DFT results

compound; symmetry; method; remark; Mg2RhAl3–Mg2RhIn3 mixing energy (R-3m endmembers as reference) [meV per atom]
Mg2RhAlIn2; C2/m; r2SCAN meta-GGA; doubtful: the cell and its end members may not have kept one structure; 21.90